First-principles data

Formula; Space group; Theory; Result
In10IrS10; Pbam, orthorhombic; r2SCAN+rVV10; "first-neighbor distance r(In–S) 2.41 Å; first-neighbor distance r(In–Ir) 2.57 Å"
Pd3PtGa; Pnma, orthorhombic; DFT (r2SCAN); "first-neighbor distance r(Pd–Ga) 2.55 Å; first-neighbor distance r(Pt–Ga) 2.57 Å"
CuCo(PO4)2; P21/m; r2SCAN+U; "first-neighbor distance r(P–O) 1.50 Å; first-neighbor distance r(Cu–O) 1.81 Å; first-neighbor distance r(Co–O) 1.91 Å"
Ag8In2Al; C2/m, monoclinic; DFT (r2SCAN); "first-neighbor distance r(Ag–Al) 2.68 Å; shortest Ag–Ag distance 2.80 Å; first-neighbor distance r(Ag–In) 2.83 Å"
Ta2Nb5Sn; I4/mmm, tetragonal; DFT (r2SCAN); "first-neighbor distance r(Ta–Nb) 2.82 Å; shortest Nb–Nb distance 2.93 Å; first-neighbor distance r(Nb–Sn) 2.93 Å"
Sc6Ga2C; P4/mmm; DFT (r2SCAN); "first-neighbor distance r(Sc–C) 2.20 Å; first-neighbor distance r(Sc–Ga) 3.11 Å"
SrCoO2Br; Cmcm, orthorhombic; r2SCAN+U; "first-neighbor distance r(Co–O) 1.83 Å; first-neighbor distance r(Sr–O) 2.56 Å; first-neighbor distance r(Sr–Br) 3.18 Å"
Na2In2SnSe6; C2/m, monoclinic; r2SCAN+rVV10; "first-neighbor distance r(Sn–Se) 2.68 Å; first-neighbor distance r(In–Se) 2.74 Å; first-neighbor distance r(Na–Se) 2.97 Å"